Within DFT-PBEsol, the (010) surface of CoCuSi2 [Pmn21] (5.2 Å film) is found to have an E_surf of 2.05 J/m².

A neutral Hf-site vacancy (v_Hf) (13-fold site) in V₂Hf₂GeSi [P4mm, no. 99] (24-atom cell) was studied in DFT (LDA), where its density of states within about 0.4 eV of the Fermi energy equals 0.638 states/eV per atom.